Computed values

According to PBEsol on HSE06 geometries, C on Al's site next to Mg on Al's site in α-Al2O3 in R-3c (charge +3, spin 3/2, about C1 symmetry) (remark: the ground state is unsure) has a net spin on all the Al atoms of -0.03 electrons, a net spin on all the C atoms of 0.01 electrons, a net spin on all the Mg atoms of 0.00 electrons and a net spin on all the O atoms of 3.02 electrons.
According to PBEsol on HSE06 geometries, a Mg atom occupying an Al lattice site adjacent to a Ti atom occupying an Al lattice site in wurtzite AlN in P6_3mc (Q = -1, S = 1/2, point group ~Cs) has a net spin on all the Al atoms of 0.10 electrons, a net spin on all the Mg atoms of 0.01 electrons, a net spin on all the N atoms of 0.11 electrons and a net spin on all the Ti atoms of 0.79 electrons.
According to DD-PBE0 on HSE06 geometries, an Al atom occupying a Zr lattice site adjacent to a F atom occupying an O lattice site in monoclinic ZrO2 in P2_1/c (S = 1/2 center of charge +1 and roughly C1 symmetry, on the O site coordinated by 3 Zr at 2.09 Å on average) (remark: a lower, rearranged state exists) has a net spin on all the Al atoms of 0.00 electrons, a net spin on all the F atoms of 0.00 electrons, a net spin on all the O atoms of 1.03 electrons and a net spin on all the Zr atoms of -0.03 electrons.
According to HSE06 hybrid DFT, an Al atom occupying a Hf lattice site adjacent to a W atom occupying a Hf lattice site in ordered Hf0.5Zr0.5O2 in Pc (polar orthorhombic polymorph, (001) planes occupied alternately by hafnium and zirconium, defect with net charge -2, electron spin 3/2 and symmetry close to C1) has a net spin on all the Al atoms of 0.00 electrons, a net spin on all the Hf atoms of 0.03 electrons, a net spin on all the O atoms of 0.63 electrons, a net spin on all the W atoms of 2.21 electrons and a net spin on all the Zr atoms of 0.12 electrons.